Simulation summary

We ran r2SCAN on trigonal BaTiRuO$_{6}$ (P-31m) and found that its density is 4.775 g/cm^3, its mean NN distance is 2.002 angstrom, its a is 5.264 angstrom and its unit-cell parameter c is 11.08 angstrom.
When cubic TiTaFeNi (F-43m) is calculated with PBEsol+DMFT, the largest paramagnetic-state d-shell local moment at long times is 0.447 μB, the maximum instantaneous local moment of a d shell is 1.781 μB and the m*/m$_{band}$ is 1.402.
When triclinic Sr$_{10}$N$_{4}$SeS$_{3}$ (P1) is calculated with HSE03, the volume per atom is 25.4 Å³ per atom.
We ran PET-OMAD-S (machine-learned potential) on SnGe4 (R-3m) and found that its formation energy per atom is 0.06 eV per atom.
When BaCa3O12 (C2) is calculated with PBEsol, the theoretical VBM–CBM gap is 2.44 eV.
When hexagonal La$_{2}$GaAl$_{2}$Sb (P-6m2) is calculated with PET-MAD-S 1.6 (machine-learned potential), the lowest ω$_{opt}$(Γ) (< 0 if imaginary) is 48.42 1/cm.
We ran HSE06+D3 on trigonal TiZr$_{3}$S$_{4}$Se$_{4}$ (P3m1) (+1% strain applied along the [1-100] axis) and found that its theoretical lowest direct bandgap is 1.048 eV, its energy relative to the unstrained structure is 0.800 meV/atom and its uniaxial stress (tension positive) is 1.188 GPa.
We ran HSE03 on cubic UPb (Pm-3m) and found that its theoretical VBM–CBM gap is 0.00 eV.
We ran SevenNet-0 (machine-learned potential) on Co2Sn3 (P-3m1) and found that its volume per atom is 18.3 Å³ per atom.
We ran PBEsol on monoclinic KRbCd$_{2}$Sb$_{2}$Cl$_{12}$ (C2) and found that its volume per atom is 31.4 Å³ per atom.
When monoclinic La$_{4}$SeS$_{3}$O$_{4}$ (Cm) (pressurized to 2 GPa) is calculated with r2SCAN, the a is 5.943 angstrom, the length of lattice vector b is 13.22 angstrom, the unit-cell parameter c is 5.939 angstrom, the density is 5.655 g/cm^3, the mean NN distance is 2.302 angstrom and the shortest Se–X distance (X in the first shell) is 2.225 angstrom.
When triclinic C$_{5}$H$_{6}$N$_{2}$O$_{5}$ (P-1) (+2.4% (001) biaxial strain, out-of-plane dimension fixed) is calculated with r²SCAN+rVV10, the m$_{h}$* (harmonic average over directions) is 2.246 mₑ.